{"compound": "orthorhombic ordered W0.8Mo0.2Si2", "space_group": "No. 69", "system": "titanium on the tungsten site (Ti(W)) (site 1 of 2), on 1 of 12 sublattice sites", "method": "DFT (r2SCAN)", "density of electronic states g(E) within roughly 0.4 eV on either side of the Fermi level [states/eV per atom]": 0.162}
{"compound": "orthorhombic ordered Ta0.5Nb0.5N", "space_group": "No. 25", "system": "oxygen on the nitrogen site (O(N)) (next to 2 Nb and 4 Ta), 6.25% O doping", "method": "DFT (PBEsol)", "density of electronic states g(E) within roughly 0.4 eV on either side of the Fermi level [states/eV per atom]": 0.083}
{"compound": "tetragonal Fe2PdNi", "space_group": "No. 123", "system": "cobalt on the nickel site (Co(Ni)), 25% Co doping", "method": "DFT (PBEsol)", "density of electronic states g(E) within roughly 0.4 eV on either side of the Fermi level [states/eV per atom]": 0.841, "spin polarization near the Fermi level [%]": -42.40, "total spin moment ms of the cell [μ_B]": 26.41, "largest on-site spin moment [μ_B]": 2.716}
{"compound": "hexagonal La7Ni3", "space_group": "No. 186", "system": "palladium on the nickel site (Pd(Ni)), 16.7% Pd doping", "method": "DFT (PBE)", "density of electronic states g(E) within roughly 0.4 eV on either side of the Fermi level [states/eV per atom]": 1.194}
{"compound": "trigonal PbSiGe2", "space_group": "No. 156", "method": "DFT (PBE)", "density of electronic states g(E) within roughly 0.4 eV on either side of the Fermi level [states/eV per atom]": 0.148}
{"compound": "monoclinic Ta4CN", "space_group": "No. 11", "method": "DFT (r2SCAN)", "density of electronic states g(E) within roughly 0.4 eV on either side of the Fermi level [states/eV per atom]": 0.360}
{"compound": "orthorhombic CoTe2 (cobalt ditelluride)", "space_group": "No. 58", "system": "neutral tellurium vacancy (V(Te)), supercell of 24 atoms", "method": "RPBE", "density of electronic states g(E) within roughly 0.4 eV on either side of the Fermi level [states/eV per atom]": 0.660}
{"compound": "Ge2S3Se", "space_group": "R-3m", "method": "DFT (PBEsol)", "remark": "doubtful", "density of electronic states g(E) within roughly 0.4 eV on either side of the Fermi level [states/eV per atom]": 0.193}
{"compound": "Ta3NbS8", "space_group": "C2/m", "system": "neutral S vacancy (site 1 of 4), 24-atom cell", "method": "optB88-vdW", "density of electronic states g(E) within roughly 0.4 eV on either side of the Fermi level [states/eV per atom]": 0.473}
{"compound": "A15 Nb3Ga", "system": "cadmium on the gallium site (Cd(Ga)), 12.5% Cd doping", "method": "DFT (PBEsol)", "density of electronic states g(E) within roughly 0.4 eV on either side of the Fermi level [states/eV per atom]": 1.230}
{"compound": "Ba2ZrTaO6", "space_group": "Fm-3m", "method": "DFT (PBEsol)", "remark": "doubtful", "density of electronic states g(E) within roughly 0.4 eV on either side of the Fermi level [states/eV per atom]": 0.176}
{"compound": "cubic YIn3N4", "space_group": "No. 221", "system": "oxygen on the nitrogen site (O(N)) (next to 6 In), on 1 of 16 sublattice sites", "method": "DFT (PBEsol)", "density of electronic states g(E) within roughly 0.4 eV on either side of the Fermi level [states/eV per atom]": 0.052}
{"compound": "hexagonal TaW2N3", "space_group": "No. 187", "system": "neutral tantalum vacancy (V(Ta)), supercell of 24 atoms", "method": "DFT (PBEsol)", "density of electronic states g(E) within roughly 0.4 eV on either side of the Fermi level [states/eV per atom]": 0.320}
{"compound": "tetragonal LaIrGe3", "space_group": "No. 107", "method": "DFT (PBE)", "density of electronic states g(E) within roughly 0.4 eV on either side of the Fermi level [states/eV per atom]": 0.331}
{"compound": "GeSi2C2Sn", "space_group": "P3m1", "method": "DFT (LDA)", "density of electronic states g(E) within roughly 0.4 eV on either side of the Fermi level [states/eV per atom]": 0.109}
{"compound": "orthorhombic TiTaSi4", "space_group": "No. 22", "system": "gallium on the silicon site (Ga(Si)) (10-fold site), on 1 of 24 sublattice sites", "method": "r²SCAN+SOC", "density of electronic states g(E) within roughly 0.4 eV on either side of the Fermi level [states/eV per atom]": 0.245}
{"compound": "tetragonal Cu2OSe", "space_group": "No. 115", "system": "fluorine on the oxygen site (F(O)), 25% F doping", "method": "DFT (LDA)", "density of electronic states g(E) within roughly 0.4 eV on either side of the Fermi level [states/eV per atom]": 0.409}
{"compound": "SnGeSi", "space_group": "P-3m1", "method": "DFT (PBE)", "density of electronic states g(E) within roughly 0.4 eV on either side of the Fermi level [states/eV per atom]": 0.071}
{"compound": "orthorhombic WNiSi", "space_group": "No. 38", "system": "gold on the nickel site (Au(Ni)) (next to 6 Si), 25% Au doping", "method": "vdW-DF-cx", "density of electronic states g(E) within roughly 0.4 eV on either side of the Fermi level [states/eV per atom]": 0.619}
{"compound": "YTiGe", "space_group": "P4/nmm", "method": "DFT (PBEsol)", "density of electronic states g(E) within roughly 0.4 eV on either side of the Fermi level [states/eV per atom]": 1.054}
{"compound": "rhombohedral PbSnSe2Te", "space_group": "No. 160", "system": "neutral antisite lead on the tin sublattice (Pb(Sn)), supercell of 35 atoms", "method": "rVV10", "density of electronic states g(E) within roughly 0.4 eV on either side of the Fermi level [states/eV per atom]": 0.519}
{"compound": "trigonal TaVN2", "space_group": "No. 150", "method": "DFT (PBEsol)", "density of electronic states g(E) within roughly 0.4 eV on either side of the Fermi level [states/eV per atom]": 0.238}
{"compound": "cubic ordered Ba0.5Sr0.5NbO3", "space_group": "No. 225", "system": "neutral niobium vacancy (V(Nb)), supercell of 30 atoms", "method": "DFT (PBE)", "density of electronic states g(E) within roughly 0.4 eV on either side of the Fermi level [states/eV per atom]": 0.073}
{"compound": "rhombohedral InGaNAs", "space_group": "No. 160", "system": "(0001) biaxial strain ε∥ = -1%, ordered-cell indexing", "method": "DFT (PBE)", "density of electronic states g(E) within roughly 0.4 eV on either side of the Fermi level [states/eV per atom]": 0.093}
{"compound": "Zr4CN3", "space_group": "Pm-3m", "system": "neutral N vacancy, 32-atom cell", "method": "DFT (r2SCAN)", "density of electronic states g(E) within roughly 0.4 eV on either side of the Fermi level [states/eV per atom]": 0.289}
{"compound": "NbMoS2Se2", "system": "two-dimensional (2D) nanosheet", "method": "DFT (r2SCAN)", "remark": "doubtful", "density of electronic states g(E) within roughly 0.4 eV on either side of the Fermi level [states/eV per atom]": 0.469}
{"compound": "tetragonal PtCuAl4", "space_group": "No. 97", "system": "tin on the aluminum site (Sn(Al)), on 1 of 16 sublattice sites", "method": "DFT (PBEsol)", "density of electronic states g(E) within roughly 0.4 eV on either side of the Fermi level [states/eV per atom]": 0.350}
{"compound": "hexagonal CaGaGe", "space_group": "No. 194", "system": "silicon on the germanium site (Si(Ge)), on 1 of 12 sublattice sites", "method": "DFT (PBEsol)", "density of electronic states g(E) within roughly 0.4 eV on either side of the Fermi level [states/eV per atom]": 0.204}
{"compound": "orthorhombic CoAuSi2", "space_group": "No. 31", "system": "neutral antisite silicon on the gold sublattice (Si(Au)), supercell of 32 atoms", "method": "DFT (PBE)", "density of electronic states g(E) within roughly 0.4 eV on either side of the Fermi level [states/eV per atom]": 0.400}
{"compound": "Nb3VC2N2", "space_group": "P-6m2", "system": "Bi substituting for Nb (next to 3 C and 2 N), 8.33% Bi", "method": "DFT (PBE)", "density of electronic states g(E) within roughly 0.4 eV on either side of the Fermi level [states/eV per atom]": 0.513}
{"compound": "HfZrTiN3", "space_group": "P3m1", "system": "neutral Ti-on-Hf antisite, 24-atom cell", "method": "DFT (r2SCAN)", "density of electronic states g(E) within roughly 0.4 eV on either side of the Fermi level [states/eV per atom]": 0.362}
{"compound": "rhombohedral Nb2CS2", "space_group": "No. 166", "system": "tantalum on the niobium site (Ta(Nb)), 25% Ta doping", "method": "DFT (r2SCAN)", "density of electronic states g(E) within roughly 0.4 eV on either side of the Fermi level [states/eV per atom]": 0.267}